ScAu5 in P-62m, (10-10) surface, 8.6 Å film; r²SCAN; surface energy: 0.99 J/m²
tetragonal SrPtZn(100) surface in P4/nmm, tetragonal, 10.8 Å slab; HSE (remark: doubtful: it includes the strain energy of another functional's geometry); surface energy: 0.81 J/m²
monoclinic ThTlTe2Br(001) surface in P21/m, monoclinic, 9.1 Å slab; r2SCAN+SOC; surface energy: 0.11 J/m²
trigonal La2Pd6B(0001) surface in P-3m1, trigonal, 5.3 Å slab; SevenNet-0 (machine-learned potential); surface energy: 0.63 J/m²